| Compound | Symmetry | Case | Theory | Remark | Result |
|---|---|---|---|---|---|
| KCuNbN$_{2}$ | P-4m2 | (100) plane strained biaxially by +0.8% | PET-MAD-S 1.6 (machine-learned potential) | - | volume per atom 17.2 Å3/atom |
| SbTaP2I2 | P-6m2 | at 0.5 GPa | PBE+D3(BJ) | - | DOS near E$_{F}$ (about ±0.2 eV) 0.436 states/eV per atom |
| W$_{2}$TeO$_{9}$ | Cmmm | -2.4% uniaxial deformation along [100] | PET-OMat-S (machine-learned potential) | - | volume per atom 15.1 Å3/atom |
| IrAgCd$_{4}$Al$_{2}$ | R3m | at a pressure of 10 GPa | PET-OMat-S (machine-learned potential) | - | volume per atom 18.2 Å3/atom |
| BaPbHf$_{2}$O$_{6}$ | P4/mmm | - | DFT (LDA) | doubtful: it includes the strain energy of another functional's geometry | formation energy from the elements -3.25 eV atom⁻¹ |
| MgScAgTl | F-43m | - | DFT-PBE | - | elastic modulus C$_{44}$ 43.21 GPa; isotropic Poisson ratio (VRH) 0.314; v$_{L}$ (polycrystal) 3.648 km s⁻¹; speed of sound (shear waves, polycrystal) 1.899 km s⁻¹; Debye temperature Θ$_{D}$ from the average sound velocity 228.9 K |
| Lu$_{4}$Ti$_{3}$O$_{12}$ | R-3 | - | DFT-PBE | doubtful | formation energy from the elements -3.25 eV atom⁻¹ |
| FeCoB$_{2}$ | P2$_{1}$/m | - | DFT (LDA) | - | DOS near E$_{F}$ (about ±0.2 eV) 0.648 states/eV per atom; spin polarisation of the electronic states near the Fermi level -68.78 %; largest atomic spin magnetic moment 1.181 μ_B |